{"formula": "ordered Ga0.875Al0.125As", "sg": "F-43m, No. 216", "case": "nitrogen atom occupying an arsenic lattice site (N_As), an ordered alloy, on the 16e site with 1 Al + 3 Ga neighbours at a mean 2.45 Å, with the pure elements as reservoirs", "xc": "r²SCAN with HSE06 band edges", "remark": "not checked against measurements", "midgap formation energy [eV]": 1.04, "energetically most favorable charge state, Fermi level halfway between VBM and CBM [e]": 0.00}
{"formula": "Si2CN4", "sg": "Aea2, No. 41", "case": "interstitial titanium (Ti_i), with the pure elements as reservoirs", "xc": "HSE06", "remark": "a lower state may be missing; a hybrid suits this metal reservoir poorly; not checked against measurements", "midgap formation energy [eV]": 0.69, "energetically most favorable charge state, Fermi level halfway between VBM and CBM [e]": 0.00, "formation energy at the VBM for charge state +3 [eV]": -4.99, "formation energy at the VBM for charge state +2 [eV]": -4.40, "formation energy at the VBM for charge state +1 [eV]": -2.17, "formation energy at the VBM for charge state 0 [eV]": 0.69}
{"formula": "rhombohedral Bi2Se3", "case": "erbium atom occupying a bismuth lattice site (Er_Bi), with the pure elements as reservoirs", "xc": "rev-vdW-DF2 with HSE06 band edges", "remark": "the guest's 4f shell is frozen; not checked against measurements", "midgap formation energy [eV]": -3.57, "energetically most favorable charge state, Fermi level halfway between VBM and CBM [e]": 0.00}
{"formula": "zinc-blende BP", "case": "barium atom occupying a boron lattice site (Ba_B), with the pure elements as reservoirs", "xc": "r²SCAN with HSE06 band edges", "remark": "not converged with the cell's size; not checked against measurements", "midgap formation energy [eV]": 9.23, "energetically most favorable charge state, Fermi level halfway between VBM and CBM [e]": 0.00}